Formula; Symmetry; Functional; Result
CuMnFeS4; P4122; r2SCAN; "Mn quadrupolar coupling magnitude 2.61 MHz; highest ν_NQR(Mn) 0.782 MHz; electric field gradient Vzz at Fe -0.36 ×10²¹ V/m²; EFG asymmetry parameter η at the Fe site 0.36"
In2Pt9Ni; P4/mmm; r2SCAN; "In quadrupolar coupling magnitude 14.9 MHz; highest ν_NQR(In) 2.44 MHz"
SnAgSbSe3; P21/m; r2SCAN+rVV10; "Sb quadrupolar coupling magnitude 92.7 MHz; highest ν_NQR(Sb) 27.6 MHz"
C2H8CuMoN2O4; P21/c; r2SCAN+rVV10; "Mo quadrupolar coupling magnitude 1.80 MHz; highest ν_NQR(Mo) 0.490 MHz"
ordered Sr0.5Ca0.5Si; Pmc21; r2SCAN; "Ca quadrupolar coupling magnitude 1.99 MHz; highest ν_NQR(Ca) 0.426 MHz"
Ga5Cu2Ca; Immm; r2SCAN; "Cu quadrupolar coupling magnitude 7.26 MHz; highest ν_NQR(Cu) 3.78 MHz"
CsAlSiO4; Pna21; r2SCAN; "Al quadrupolar coupling magnitude 0.796 MHz; highest ν_NQR(Al) 0.233 MHz; electric field gradient Vzz at Si 0.161 ×10²¹ V/m²; EFG asymmetry parameter η at the Si site 0.90"
Ni2La; P6/mmm; r2SCAN; "Ni quadrupolar coupling magnitude 4.70 MHz; highest ν_NQR(Ni) 2.35 MHz"
Hf2Ni9Ge; P4/mmm; r2SCAN; "Ge quadrupolar coupling magnitude 1.83 MHz; highest ν_NQR(Ge) 0.304 MHz"
Cs2LiAlP2; Ibam; r2SCAN+rVV10; "Li quadrupolar coupling magnitude 0.138 MHz; highest ν_NQR(Li) 0.069 MHz; electric field gradient Vzz at Al 0.31 ×10²¹ V/m²; EFG asymmetry parameter η at the Al site 0.12; Al quadrupolar coupling magnitude 1.09 MHz; highest ν_NQR(Al) 0.326 MHz"
Pd2LaSrSb2; P63/mmc; r2SCAN+rVV10; "Pd quadrupolar coupling magnitude 136 MHz; highest ν_NQR(Pd) 40.9 MHz; electric field gradient Vzz at Sb -13.1 ×10²¹ V/m²; EFG asymmetry parameter η at the Sb site 0.00; Sb quadrupolar coupling magnitude 172 MHz; highest ν_NQR(Sb) 51.6 MHz"
In3CaCs3I8; R-3m; r2SCAN+rVV10; "Ca quadrupolar coupling magnitude 0.248 MHz; highest ν_NQR(Ca) 0.053 MHz; electric field gradient Vzz at In 1.50 ×10²¹ V/m²; EFG asymmetry parameter η at the In site 0.35; In quadrupolar coupling magnitude 27.9 MHz; highest ν_NQR(In) 4.61 MHz"